Simulation summary

crystal & space group & method & phonon cutoff frequency [cm-1] & highest long-wavelength LO phonon frequency ω$_{LO}$ [cm-1] & average phonon wavenumber [cm-1] & Debye temp. (from avg. phonon frequency) [K] & max. phononic bandgap width [cm-1] & energy of zero-point lattice vibrations [meV per atom] \\
\hline
CaGeF & #166 & r²SCAN & 411 & 410 & 197 & 378 & 0 & 36.6 \\